First-principles data

amorphous oxide of Ga and Zn in the atomic ratio 1:5, Zn atom (bonded to 4 O; 3.61 Å from the defect) at an O vacancy (charge +2; the missing O was bonded to 1 Ga and 2 Zn; nearest metals Zn at 2.2 Å, Zn at 2.3 Å, Ga at 2.7 Å, Ga at 3.1 Å and Zn at 3.3 Å) by LAK on r²SCAN geometries (remark: such values missed their lab check; a learned potential made the glass; includes a lasting rearrangement of the glass) => C_Q(⁶⁷Zn) 26.8 MHz
cubic lanthana (Ia-3), substitutional Si on the O site by DD-RSH-CAM (remark: r2SCAN misplaces the host's 4f levels; an unsure finite-size correction; the host's gap may be too wide) => (5+/6+) CTL above the VBM 3.26 eV, (5+/6+) CTL below the CBM 2.96 eV
initially bare Si0.5Ge0.5(100), with buckled dimers (p(2×2)), after adsorbing 8.2 Cl per nm², reaction 1/2 Cl2(g) → Cl(surface), 1.23 nm² cell by r²SCAN+rVV10 (remark: this method missed its lab check on metals; a rebuilt layer, which a real surface needn't reach; one random arrangement of the alloy) => mean energy of reaction for building up this coverage from zero -2.33 eV, mean energy change of the reaction on going from 6.5 nm⁻² to this coverage -1.56 eV
tantalum nitride (P-6m2), WC-type crystal, [0001] shear loading on (11-20), cell otherwise free to relax by r²SCAN => initial shear modulus 251 GPa
wurtzite gallium nitride (P63mc), substitutional F on the N site adjacent to substitutional F on the N site, charge +1, spin 1/2, about C1 symmetry, nucleus: F with 2 Ga at 1.94 to 2.02 Å and 1 F at 2.22 Å, part of the defect, 4.18 Å from the atom with the most spin by HSE06 (remark: this charge is never the stable one; rough, as it's sensitive to the k-mesh; in a test radical the isotropic part was over 25% off the all-electron value) => ¹⁹F hyperfine A-tensor eigenvalue with the smallest absolute value 2.72 MHz, intermediate-magnitude principal value of the ¹⁹F hyperfine tensor 3.54 MHz, principal value of A(¹⁹F) with the largest magnitude 5.40 MHz, core-polarisation correction to a_iso(¹⁹F) -0.11 MHz
adlayer of atomic F on Al/Cu-terminated η2-CuAl(001) (axes b < c < a), 1.23 nm² of surface per periodic cell by RPBE//rev-vdW-DF2 (remark: not checked against measurements; the surface itself rearranges) => mean formation energy per adsorbate at 6.5 per nm², against F2(g) -4.14 eV
clean (110) surface of RuAl, Cl atom (bonded to Al and 2 Ru of the surface) of reacted TaCl5 (split into Cl4Ta (on Al and Ru) and Cl (on Al and Ru)), coverage = 1.00/nm2 by r²SCAN ΔSCF on r²SCAN+rVV10 geometries (remark: not checked against measurements; other products may be lower) => ΔEB(Cl 2p3/2) + Φ(adsorbate-free surface), relative to the average over 5 Cl bonded to Ta in gaseous TaCl5 -2.33 eV, initial-state part of the Cl 2p3/2 shift (relative to Cl bonded to Ta in gaseous TaCl5, a mean over 5 such atoms, after adding the adsorbate-free surface's work function) 0.32 eV, final-state (screening) part of the Cl 2p3/2 shift (relative to Cl bonded to Ta in gaseous TaCl5, a mean over 5 such atoms, after adding the adsorbate-free surface's work function) -2.65 eV
monoclinic ZrO2 (P21/c), Sb on Zr's site, charge +1, no free-carrier scattering, 1e20 defects/cm³, averaged over directions by HSE06 (partly with r²SCAN force constants) + T-matrix and Boltzmann transport (remark: the same calculation in r2SCAN missed its lab check on dopants that give free carriers; the defect's scattering is probably a little low; the host's anharmonic force constants fit less well than usual) => relative lowering of the 300 K lattice thermal conductivity 12 %, 300 K thermal resistivity rise due to defects 13 m K/kW
V_Al near the interfaces of Si3N4 on polar-terminated Al0.25Ga0.75N, 5.8 Å deep in Al0.25Ga0.75N, measured from interface 1 (metal-polar (0001) face of Al0.25Ga0.75N against Si3N4), 4 N neighbours by HISS (remark: one site in one model; a broken-symmetry spin state; the same calculation in HSE06 missed its lab check) => effective correlation energy U for defect charge q = 0 0.37 eV
h-boron nitride, missing B atom adjacent to substitutional Si on the B site, at the measured lattice, charge -3, spin 1/2, about C1 symmetry, nucleus: N with 2 B at 1.44 to 1.57 Å and 1 Si at 1.69 Å, part of the defect, 1.69 Å from the atom with the most spin by PBEsol on HSE06 geometries => isotropic hyperfine parameter A_iso of ¹⁴N 22.8 MHz, nitrogen-14 anisotropic hyperfine parameter (A∥ − a)/2 4.22 MHz, e²Qq/h (¹⁴N) -3.06 MHz, Voronoi spin population of the atom 0.077 electrons
reaction of Hf(CH3O)(OH)3 with H2O to form Hf(OH)4 and CH3OH in the gas phase by transition-state theory with Eckart tunneling on CCSD(T)//ωB97X-D3(BJ) (remark: the same calculation in ωB97M-V missed its lab check on rates; overstated, as the saddle lies below the reactants; its basis overbinds saddles with such heavy atoms, so the barrier is probably too low) => log10 k at 100 °C (high-pressure limit, k in cm³ molecule⁻¹ s⁻¹) -13.8, log10 k at 200 °C (high-pressure limit, k in cm³ molecule⁻¹ s⁻¹) -13.9, log10 k at 300 °C (high-pressure limit, k in cm³ molecule⁻¹ s⁻¹) -13.9, log10 k at 400 °C (high-pressure limit, k in cm³ molecule⁻¹ s⁻¹) -13.9
EtSH adsorbed on fluorinated bixbyite Y2O3(111), with 9.3 F per nm², adsorbed without dissociation, 0.52/nm² by r²SCAN+rVV10 (remark: one of several forms of this termination) => shortest interfacial S-Y bond, adsorbate S to substrate Y 2.98 Å, largest S-C bond length change, adsorbed minus free molecule 0.014 Å
AbA Ac-stacked BP on MoSSe, with the MoSSe atomic planes S, Mo, Se from the bottom up, stacking listed bottom to top, anions in uppercase, layers strained to a common in-plane lattice constant by optB86b-vdW (remark: not checked against measurements) => electrostatic potential step Δφ across the slab (vacuum above minus below) 868.2 mV
an extra B atom in amorphous Ti37Al27C36, in one cell, at the most stable site, with nearby atoms C 1.53, C 1.68, Ti 2.23, Ti 2.32, Ti 2.38, Ti 2.40, Ti 2.41, Ti 2.54, Ti 2.66 Å away by r²SCAN (remark: a most stable site has a host atom moved to another place, and a lower one may have been missed; a learned potential made the glass) => lowest of the three normal-mode frequencies of boron in a rigid host 486 cm⁻¹, frequency of the second-lowest of the three boron vibrational modes with the host held fixed 601 cm⁻¹, ν_max of the three B modes (host fixed) 848 cm⁻¹
interstitial H near the SiO2/Si(001) interface, d = 0.6 Å from interface 1 into a-SiO2, bonding: 2 Si (q = +1), 1 Si (q = -1) by TASK (remark: one site in one model; a metastable level in HSE06; its rebonding leaves an atom further out short of a bond; its depth differs with its charge; the same calculation in HSE06 missed its lab check) => +1/0 CTL with respect to the VBM of Si 0.58 eV
the gas-phase dissociation Zr(vinyl)(NMe2)3⁻ → Zr(vinyl)(NMe2)2 + NMe2⁻ by ωB97M-V//ωB97X-D3(BJ) (remark: not checked against measurements; the ion is at best metastable) => E_diss at 0 K 3.19 eV
RhSi (Pnma), Ta on Rh's site by optB86b-vdW on r²SCAN geometries (remark: not checked against measurements; may not be converged with the cell's size) => solution energy of Ta relative to bulk Ta and bulk Rh 1.90 eV
amorphous oxide of Ga and Zn in the atomic ratio 2:1, O atom (neighbours Ga at 1.86 Å (which has 4 O), Zn at 1.99 Å (4 O), Zn at 2.00 Å (4 O), Zn at 2.09 Å (4 O)), pristine, quenched model 1, 1 eV broadening, energies calibrated against the measured ZnO peak by LAK with a full core hole on r²SCAN geometries (remark: such values missed their lab check; a learned potential made the glass) => oxygen K-edge XAS onset (0.25 Mb cross-section threshold) 532.70 eV, intensity-weighted mean energy of the O K-edge absorption (528–548 eV) 538.39 eV, oxygen K-edge absorption peak energy (1st of 3 peaks) 534.9 eV, E_peak (O K-edge XAS, 2nd of 3 peaks) 538.0 eV, O K-edge photoabsorption peak location (no. 3 of 3) 544.8 eV
α-cristobalite SiO2(101) surface with 4.9 single silanol groups per nm², band of the symmetric Sn-N stretch of N bonded to two C and Sn (mixed with the skeletal bend at N bonded to two C and Sn; one mode per cell) at the reacting site after the step O-SiMe3* + Sn(NMe2)4 → O-Sn(NMe2)3* + SiMe3(NMe2) (earlier: SiMe3(NMe2) binds at O-H and loses NMe2 as HNMe2), cell covering 1.6 square nanometres by rev-vdW-DF2 (remark: the product may have lower forms) => bond length averaged over the stretching bonds 2.073 Å
aqueous cleavage of the Sn-O bond of Sn(OH)3-OGa(OH)2(H2O) (a cluster model of an oxide of In, Ga, Zn or Sn, such as IGZO or ITO) by H2O2 (keeping its O-O bond), 3 additional explicit water molecules, 1 M etchant, pathway in which the metal first binds the incoming group by r²SCAN-D4/SMD//B3LYP-D4 (remark: this method missed its lab check; the metal has fewer neighbors than in many solids, so may react far more easily than its film; the metal may hold too few waters; ωB97M-V's barriers on metals are below measured ones; forms with a further bridge, which can be much lower, were left out) => log10(k_Eyring/s⁻¹) per bond at 25 °C with 1 mol/L etchant 4.7
Nb/Cu(110) (single adatom) by transition-state theory on PBEsol with r²SCAN+rVV10's prefactor (remark: the same calculation in r2SCAN+rVV10 missed its lab check on barriers; the adatom is metastable, as it's lower once it enters or rearranges the surface; functionals disagree on its spin) => hopping rate per path in the easiest direction at 25 °C 1.3e+10 s⁻¹, hopping rate per path in the easiest direction at 100 °C 3.6e+10 s⁻¹
bare Ru(0001), one impact of a neutral 50 eV Ar atom, incident along the normal, on a line that passes 1.49 Å from Ru at the top and 1.54 Å from Ru at the top, slab at 0 K, depths below the host's highest atom, negative above it by r²SCAN molecular dynamics (remark: one trajectory, not a mean) => projectile depth at 29 fs 0.04 Å, projectile depth at 86 fs 1.57 Å, projectile depth at 155.6 fs -0.41 Å, projectile depth at 220.6 fs -3.03 Å, projectile depth at 261.3 fs -4.97 Å
single Ag interstitial in bond-switching amorphous SiO2 of ordinary density, net charge -1, mean of per-cell minimum-energy sites by r²SCAN (remark: the glass is a bond-switching model) => Bader effective charge of Ag, positive for electron loss -0.08 e, net spin moment 0.0 μB
rutile tin dioxide, substitutional Ag on the Sn site, total magnetic moment 1 μB for q = 0 and 2 μB for q = -1 by DD-r²SCAN (remark: such barriers missed their lab check, and real ones can be far lower) => height of the crossing point above the initial-state minimum in the configuration coordinate diagram, electron capture at q = 0 0.40 eV, activation barrier for capture of an electron at charge 0, Marcus model 0.54 eV, Marcus activation energy for hole capture by the defect in charge state -1 0.21 eV